Computed values

cleavage of the Si–N bond of the silicon nitride cluster model Si(NH2)F2-NHSiH3 by H3PO4 in aqueous solution, 3 further explicit waters, etchant at 1 mol/L, associative path / ωB97M-V/SMD//B3LYP-D4 (remark: this method missed its lab check; the vibrations don't confirm a saddle) / electronic energy of the Si–O bond-forming first transition state with respect to the separated reactants -34.0 kJ mol⁻¹
low-density amorphous InGaZnO4 (4.75 g/cm³), O atom (bonded to 1 In, 1 Ga and 1 Zn; to 1 Ga and 2 Zn without the defect; 3.01 Å from the defect) at interstitial H (charge -1; as H on metal; nearest metals Zn at 1.6 Å, Zn at 1.7 Å, Ga at 3.7 Å, In at 3.8 Å and Zn at 3.9 Å) / LAK on r²SCAN geometries (remark: such values missed their lab check; a learned potential made the glass; usually not the lowest form at this charge; includes a lasting rearrangement of the glass; the sign means little, as η is near 1) / ¹⁷O QCC (C_Q) -3.85 MHz
TaN(100) (cubic, clean, distorted), Si atom (in SiH2; bonded to 2 H, and to N and 2 Ta of the surface) of reacted trisilylamine (split into SiH2 (on N and Ta), 3 × H (on Ta) and H4NSi2 (on N and Ta)), coverage 0.65 per nm² / PBEsol ΔSCF on r²SCAN+rVV10 geometries (remark: its lab check passed, but had no case like this; the thin slab distorts; the surface is metastable, as it has a lower form; the slab is probably too thin, so it may be 0.4 eV off; other products may be lower) / Si 2p3/2 XPS peak position on a Fermi-referenced binding-energy scale calibrated with one measured line 100.33 eV
In-Ga-Zn oxide (amorphous, 2:1:2 metal atomic ratio), O atom (bonded to 2 In, 1 Ga and 1 Zn; 3.45 Å from the defect) at interstitial H (charge +1; as a hydroxyl; nearest metals Ga at 2.3 Å, Ga at 2.3 Å, Zn at 2.7 Å, In at 2.8 Å and Zn at 3.0 Å) / r2SCAN (remark: not checked against measurements; a learned potential made the glass; without the cell's charged background, about 0.2 eV higher per unit of positive charge; with the core hole its sign may differ) / O 1s binding energy shift without final-state effects, relative to the O average in the defect-free film 0.05 eV / initial-state O 1s core-level shift (CLS) from the same atom's binding energy in the pristine structure -0.01 eV
the reaction SiCl3OH* → SiCl3* + OH* on Si-terminated tetragonal WSi2(112) / harmonic transition-state theory on r²SCAN+rVV10//rev-vdW-DF2 (remark: the same calculation in rev-vdW-DF2 missed its lab check on barriers; the saddle is mainly another motion than the bond's breaking) / lg(k_fwd/s⁻¹) at 200 °C 3.5 / lg(k_fwd/s⁻¹) at 300 °C 5.0 / lg(k_fwd/s⁻¹) at 400 °C 6.0 / log10 of the reverse rate constant in s⁻¹ at 300 °C, per site at unit coverages -5.2 / log10 of the fraction of gas-phase collisions with the surface that lead to reaction at 300 °C -7.1
tetragonal V3B2 (space group P4/mbm), r2SCAN structure / PBEsol + Boltzmann transport with a constant mean free path (remark: the same calculation in r2SCAN missed its lab check) / Hall carrier density at 295 K from the absolute value of the average Hall coefficient 2.47 ×10²² cm⁻³ / μH/λ at 295 K (mean free path λ in nm) 1.91 cm²/(V s)
alpha-quartz SiO2 (space group P3221), Re on Si's site, net spin 4 μB at charge -1 and 3 μB at charge -2, in a metastable form at charge -2 / HSE06 + one-dimensional multiphonon theory (remark: the spin is unsure; one vibration describes it poorly; the repulsion is overstated; depends on where the coupling is taken; such values missed their lab check badly, and real capture can be far faster) / direct multiphonon-emission cross section for conduction-band electron capture at 300 K, q = -1 4e-22 cm² / direct multiphonon-emission cross section for conduction-band electron capture at 450 K, q = -1 3.1e-20 cm² / electron capture coefficient Cn at 300 K by direct multiphonon capture, initial charge state -1 6.7e-15 cm³/s / apparent activation energy for thermally activated electron capture, from σn(T) near 300 K, capture at charge -1 0.32 eV
bare Cu(100) surface, Mo atom (in ClMoO2; bonded to 2 O and Cl, and to Cu of the surface) of reacted MoO2Cl2 (split into ClMoO2 (on Cu) and Cl (on Cu)), coverage 0.99 per nm² / r²SCAN on r²SCAN+rVV10 geometries (remark: other products may be lower) / net Bader charge of the molybdenum atom in the ground state 1.82 e / q_Bader(Mo) with the core hole (hole charge included) 1.38 e / number of electrons gained by the adsorbate on core-hole formation from Bader analysis, which overestimates the charge transfer 1.21
a-Ga-Zn-O (cation ratio Ga:Zn = 5:1), O atom (bonded to 3 Ga; 2.16 Å from the defect) at interstitial H (charge -1; as a hydroxyl; nearest metals Ga at 2.3 Å, Zn at 2.4 Å, Ga at 2.5 Å, Ga at 2.6 Å and Ga at 2.7 Å) / r2SCAN (remark: such values missed their lab check; a learned potential made the glass; metals trap two of the electrons, and in HSE06 such forms are almost never as stable as charge +1; includes a lasting rearrangement of the glass) / ¹⁷O QCC (C_Q) 5.47 MHz / quadrupolar asymmetry parameter ηQ 0.38
aqueous reaction Si(NH2)3-NHSiH3 + HF + H3PO4 (Si–N cleavage, silicon nitride cluster model), 3 further explicit waters, etchant at 1 mol/L, its parts already together, associative path / r²SCAN-D4/SMD//B3LYP-D4 (remark: this method missed its lab check) / Gibbs free energy of TS5 (H transfer) relative to the separated reactants at 25 °C -124.6 kJ mol⁻¹ / G_rel of the 5th intermediate (adduct, T = 25 °C, referenced to separated reactants) -129.8 kJ mol⁻¹ / free-energy change at 25 °C on going from the separated reactants to the sixth transition state (cleavage of the Si-N bond) -91.8 kJ mol⁻¹ / Gibbs free energy of the product complex relative to the separated reactants at 25 °C -140.9 kJ mol⁻¹
Al(MeCp)I2 adsorbed on Al/Sc-terminated Al3Sc(111) / detailed balance with unit sticking on r²SCAN+rVV10//rev-vdW-DF2 (remark: the same calculation in rev-vdW-DF2 missed its lab check on binding energies) / log10 k_des(200 °C) in s⁻¹ -7.5 / log10 k_des(300 °C) in s⁻¹ -3.2 / log10 k_des(400 °C) in s⁻¹ -0.2
hydrogen-passivated (2×1) reconstruction of the silicon (001) surface, outside the reaction site, reaction H2O(g) → OH* + H* (dissociative adsorption) at the two atoms of one dimer (bare Si and bare Si), 2.36 nm² cell / HSE06-D3(BJ)//r²SCAN+rVV10 (remark: r2SCAN+rVV10 missed its lab check on barriers) / barrier height referenced to the adsorbed state 0.29 eV / ΔETS with reactants at infinite separation as reference -0.46 eV / Ea,rev 2.19 eV
diamond-cubic Ge (space group Fd-3m), N on Ge's site next to a vacancy of Ge, net spin 1 μB at charge -2 and 0 μB at charge -3 / DD-r²SCAN + one-dimensional multiphonon theory with HSE06 coupling (remark: depends on the cell's size; such values missed their lab check badly, and real capture can be far faster) / direct multiphonon-emission cross section for conduction-band electron capture at 300 K, q = -2 9e-17 cm²
isolated neutral Hf–Bi atom pair, lowest electronic state found, the interaction energy over the bare nuclei's repulsion / scalar-relativistic r²SCAN (remark: not checked against measurements; lacks spin-orbit coupling, which matters here) / screening function Φ(R = 2 Å) 8.34e-05 / screening function Φ(R = 2.2 Å) -9.91e-06 / screening function Φ(R = 2.4 Å) -5.39e-05
reaction Ti(N(CH3)2)2Cl* → Ti(N(CH3)2)Cl* + N(CH3)2* on Al-terminated Al3Ti(110) / r²SCAN+rVV10//rev-vdW-DF2 (remark: this method puts whole depositions too far uphill; may include the slab's own magnetism; the program warned about an electronic state) / reaction energy for separately adsorbed reactants and products -0.03 eV
clean GaAs(001)-β2(2×4), reaction Ga(C2H5)3(g) → Ga(C2H5)2* + C2H5* (dissociative adsorption; Ga(C2H5)2 goes to the As atom and C2H5 to the Ga atom) at a threefold atom at the trench's edge and the dimer atom that it bears (bare Ga and bare As), 2.55 nm² cell / r²SCAN+rVV10 / length of the newly formed Ga-As bond in the product 2.43 Å / length of the newly formed C-Ga bond in the product 1.98 Å